Calculated properties

With DFT (PBEsol), we obtain for InN (indium mononitride) [No. 186] (hexagonal wurtzite, shear plane (10-10), shear direction [-12-10], cell otherwise free to deform) (remark: not checked against measurements) a critical engineering shear strain at the stress peak of 24.5 %.

With RPBE//rev-vdW-DF2, we obtain for CH3OH* → CH3O* + H* on Cp-precovered Ir(111) (1.9 Cp/nm²) (1.61 nm² of surface per periodic cell) (remark: not checked against measurements; the layer has a lower arrangement that the search missed) an energy of reaction with all species adsorbed separately of 0.41 eV.

With r2SCAN+rVV10, we obtain for P42/nmc HfO2 containing 3.12 cation% Al, 3.12 cation% Y and compensating vacancies on 1.56% of O sites (unstressed, disorder represented by a single Hf30AlYO63 quasirandom cell) (remark: the tetragonal cell is distorted, and is tetragonal only on average) an effective coordination number (ECN) of Al of 4.0, a d_mean(Al), bond length of 1.774 angstrom, an effective coordination number (ECN) of Hf of 6.5, a d_mean(Hf), bond length of 2.128 angstrom, an effective coordination number (ECN) of Y of 7.5 and a d_mean(Y), bond length of 2.316 angstrom.

Calculations on an O vacancy with added N near the interface of amorphous HfO2 on amorphous In2O3 (2.0 Å into the amorphous HfO2 from interface 1) with HSE06 hybrid DFT (remark: one site in one model) yield a M_tot (spin) for charge state +2 of 1 Bohr magnetons, a shortest interatomic distance from the N atom to a bonded neighbour, O, charge state +2 of 1.329 angstrom, a q_IAO(N), charge state +2 of -0.36 e and a peak single-atom spin from Hirshfeld population analysis, on N, in the +2 charge state of 0.48 Bohr magnetons.

Calculations on a neutral S atom on Si's site in bromine-covered silicon (001) 2×1 surface (cell cross-section 2.36 nm² parallel to the surface) with r2SCAN+rVV10 (remark: this method missed its lab check; includes a rearrangement of the surface) yield a layer-9-to-layer-3 segregation energy, beneath-dimer-row position, negative values favour segregation of -0.30 eV.

With r2SCAN meta-GGA, we obtain for N on O's site near the interface of amorphous Al2O3 on amorphous InGa3Zn2O8 (1.1 Å into the amorphous InGa3Zn2O8 from interface 1, at a site bonded to 2 Ga + 1 In, Fermi level at the VBM of amorphous InGa3Zn2O8, against N2 molecules and O2 molecules) (remark: one site in one model; includes a wider rearrangement of the stack; not converged with the cell's size; an unsure charge correction; not checked against measurements) a formation energy of the defect with charge q = +5 of -0.65 eV.

With TASK on r2SCAN geometries, we obtain for BP (F-43m) at 6.25% Ge occupancy of the P site (2.7×10²¹ Ge atoms per cm³) (periodic charge-neutral doping, pristine r2SCAN lattice constants, SOC not included) (remark: not checked against measurements) a valence band maximum relative to the Fermi level in the undoped crystal with the same hole density and a uniform neutralising background of 0.622 eV.

Calculations on an In atom (bonded to 6 O; 3.39 Å from the defect) at an O vacancy with one H 3.5 Å away (charge -1; as H on metal; the missing O was bonded to 1 In and 2 Ga; the metals nearest to the vacant site are In at 1.5 Å, Ga at 1.7 Å, In at 2.6 Å, Ga at 2.9 Å and Ga at 3.2 Å) in amorphous In-Ga-Zn-O (In:Ga:Zn = 1:2:1) with LAK on r2SCAN geometries (remark: such values missed their lab check, which had only other elements; a learned potential made the glass; metals trap two of the electrons, and in HSE06 such forms are almost never as stable as charge +1) yield a C_Q(¹¹⁵In) of 234 MHz.

Calculations on an ordered monolayer of the thiol C8H18S (R-SH → RS* + ½ H2, R = octyl) on Ta-terminated (0001) face of θ-TaN (3.84 molecules/nm², 2 per cell) with rev-vdW-DF2 yield a number of gauche defects in the chains of 0 per cell, an avg. no. of bonds to substrate of 3 per molecule and a mean bonding distance between sulfur in the molecule and tantalum in the surface of 2.54 angstrom.

With ωB97M-V//r2SCAN+rVV10, we obtain for the reaction Sn* + pyridine(g) → Sn(py)* (py = pyridine) at a top Sn atom (originally bonded to 5 O and 1 F) on fluorinated rutile SnO2(110) slab with 9.3 surface F per nm² (simulation cell with a 1.29 nm² cross-section parallel to the surface) (remark: not checked against measurements; a state may be metastable; sensitive to the slab's thickness) a ΔE of ligand uptake of 0.39 eV.

With r2SCAN+rVV10, we obtain for the reaction O-H* + InCl3 → O-InCl2* + HCl (first ligand exchange) on hydroxylated β-Ga2O3 substrate, (010) face, OH site density 5.8 nm^-2 (terminal) and 5.8 nm^-2 (bridging) (cell cross-section 1.37 nm² parallel to the surface) (remark: not checked against measurements; a more strongly bound state lies off this path) an adsorption energy prior to reaction, negative for binding of -2.37 eV.

Calculations on an O atom (bonded to 3 In; 2.75 Å from the defect) (the lower in coupling of 2 such) at interstitial H (charge -1; as H on metal; nearest metals In at 2.1 Å, In at 2.2 Å, In at 2.4 Å, In at 2.5 Å and In at 3.2 Å) in amorphous In2O3 with HSE06 on r2SCAN geometries (remark: such values missed their lab check; a learned potential made the glass; usually not the lowest form at this charge; includes a lasting rearrangement of the glass) yield a ¹⁷O C_Q of 5.55 MHz.

Calculations on an O vacancy with added H and F near the interface of monoclinic HfO2(001) on amorphous SiO2 (z = 0.7 Å into m-HfO2, with z = 0 at interface 1) with r2SCAN meta-GGA (remark: one site in one model; a metastable level in HSE06; the same calculation in HSE06 missed its lab check) yield a trap energy above the monoclinic HfO2 valence band, +2/+1 transition of 4.30 eV and a trap energy above the monoclinic HfO2 valence band, +1/0 transition of 1.28 eV.

With HSE06 hybrid DFT, we obtain for a Si atom (bonded to 4 Si at 2.36 to 2.60 Å; 2.2 Å from the defect's centre; 7.9 Å into the Si from the other interface) at a Si vacancy (charge -2; 9.3 Å into the Si from the interface) in a stack of Si3N4/Si(001) interface (remark: one small model of the interface) an IAO partial charge on Si in the ground state of -0.10 e.

With PBEsol ΔSCF on r2SCAN+rVV10 geometries, we obtain for an N atom (in C6H20N4Ta; bonded to 2 C and Ta; accepting an H bond from O) of the adsorbed product of the step O-Ta(NMe2)4* + NH3 → O-Ta(NH2)(NMe2)3* + HNMe2 (earlier: Ta(NMe2)5 binds at O-H and loses NMe2 as HNMe2) on α-cristobalite SiO2(101) with 4.9 single silanols per nm² (coverage 0.61 per nm²) (remark: its lab check passed, but had no case like this; the product may have lower forms) a N 1s core ionization energy (relative to the vacuum level of the surface with no adsorbate, calibrated using one experimental peak) of 404.32 eV.

Calculations on an O atom (neighbours Zn at 1.91 Å (which has 5 O), Zn at 1.92 Å (4 O), In at 2.24 Å (4 O); 3.1 Å from the defect) at an O vacancy (charge 0; the missing O was bonded to 3 In; nearest metals In at 1.3 Å, In at 1.7 Å, In at 3.4 Å, Zn at 3.5 Å and In at 3.5 Å) in non-crystalline In-Zn oxide of metal composition In:Zn = 2:1 (1 eV broadening, energies calibrated against the measured ZnO peak) with r2SCAN with half a core hole (remark: not checked against measurements; a learned potential made the glass; the structure isn't a minimum in HSE06; it may ionize in a larger cell; includes a lasting rearrangement of the glass) yield an O K-edge absorption cross section at the 1st of 2 peaks of 0.98 Mb and a maximum cross-section σ_max of O K-edge absorption peak 2 of 2 of 0.76 Mb.

Calculations on the reaction Rh(acac)(CO)2* → Rh(CO)2* + acac* on Rh(111) precovered with 3.8 CO per nm² (1.57 nm² cell, acac: acetylacetonate) with harmonic transition-state theory on optB88-vdW//rev-vdW-DF2 (remark: the same calculation in rev-vdW-DF2 missed its lab check on clean surfaces' barriers; may be too fast, as any rise to the separated fragments isn't counted) yield a log10(kf/s⁻¹) at 200 °C of 1.8, a log10(kf/s⁻¹) at 300 °C of 3.7, a log10(kf/s⁻¹) at 400 °C of 5.1 and a log10 of the reactive sticking coefficient at 300 °C, neglecting site blocking by the layer of 0.0.

With r2SCAN meta-GGA, we obtain for the H(i)–Al(Si) pair in 4H-carborundum (Si_k site, net magnetic moment 1 μB when the charge is -1 and 0 μB when it is -2) (remark: one charge is never the lowest (negative U); the pair isn't bound at some charges; from an extrapolated curve; such barriers missed their lab check, and real ones can be far lower) a classical hole capture barrier at charge -2 from the configuration coordinate diagram of 0.27 eV.

Calculations on Al_Si in the vicinity of the Si4O5N2/Si(001) interface (1.5 Å into the amorphous Si4O5N2 from interface 2, at a site bonded to 1 N + 3 O, Fermi level at the VBM of Si, against fcc Al and Si) with r2SCAN meta-GGA (remark: one site in one model; not checked against measurements) yield a formation energy of the defect with charge q = -1 of 0.35 eV.

With r2SCAN meta-GGA, we obtain for the O(i)–Si(Hf) pair in o-hafnium(IV) oxide [No. 29] (charge +2, at a 3-fold site of O, C1 symmetry, atom: the defect's O with the shorter distance to its nearest O, with 1 O, 1 Si and 1 Hf as neighbours) a largest principal self-force constant with all other atoms frozen of 33.8 eV/Å², an intermediate principal value of the onsite force-constant tensor Φii (all other atoms clamped) of 18.6 eV/Å² and a lowest eigenvalue of the single-atom Hessian (all other atoms frozen) of 5.60 eV/Å².

With r2SCAN+rVV10 on rev-vdW-DF2 geometries, we obtain for an ordered monolayer of the carboxylic acid C7H6O2 (R-COOH → RCOO* + H*, R = phenyl, H* on a surface anion) on bare w-ZnO(10-10) (remark: this kind of calculation missed its lab check) a grafting density σ with minimum energy per molecule (σ = 2.39, 2.98 or 3.98) of 2.98 molecules/nm².

Calculations on the loss of one I atom from adsorbed SiH3I to the Co/Si-terminated CoSi2(110) surface, leaving SiH3* and I* with optB88-vdW//rev-vdW-DF2 (remark: the same calculation in rev-vdW-DF2 missed its lab check; it probably has a faster way to split) yield an Ea from the adsorbed reactant of 0.08 eV and an apparent activation barrier, referenced to the gas-phase reactant of -1.28 eV.

With HISS, we obtain for the arsenic vacancy near the interface between HfO2 and Ga-terminated GaAs(001) (site 1.8 Å inside GaAs from interface 1, where the upper (001) face of GaAs, terminated by cations, meets HfO2, with 4 Ga nearest neighbours) (remark: one site in one model; a metastable level in HSE06; the defect moves or rebonds away from this site; includes a wider rearrangement of the stack; not converged with the cell's size; the same calculation in HSE06 missed its lab check) an ε(-2/-3) − E_VBM, GaAs of 0.45 eV.

With optB88-vdW//rev-vdW-DF2, we obtain for the reaction CNH* → NH* + C* on Si/Ti-terminated Ti5Si3(0001) (remark: the same calculation in rev-vdW-DF2 missed its lab check; the program warned about an electronic state; an adsorbed atom has sunk below the surface; no saddle was found on the path) an energy of the highest point on the proposed path relative to the adsorbed reactant of 0.01 eV.